Calculated properties

Cu2SiSeS2 [Cmc21, No. 36] was studied in the study of doping limits (r2SCAN, against HSE06's band edges), where its upper limit of the Fermi level under n-type doping, measured down from the CBM equals 1.04 eV, its Fermi-level limit for hole doping, measured upward from the top of the valence band equals -0.44 eV and its lower of the n-type and p-type doping limits equals -0.44 eV. The point defect In_{Ti} in LiNbO3-type ZnTiO3 was studied in r2SCAN, against HSE06's band edges, where its EA − EV equals 0.47 eV and its trap depth of the deepest defect level, relative to the nearest band edge equals 0.47 eV. Within G₀W₀@r2SCAN, the lutetium gallium oxide LuGaO3 [P63cm, No. 185] is found to have a computed Eg (G0W0) of 5.31 eV. the barium ruthenium oxide Ba3Ru2O9 [R-3c, No. 167] was studied in r2SCAN, where its energy required to liberate one O2 molecule equals 1.05 eV per molecule and its relative mass loss Δm/m0 for the first O2 release step equals 1.5 %.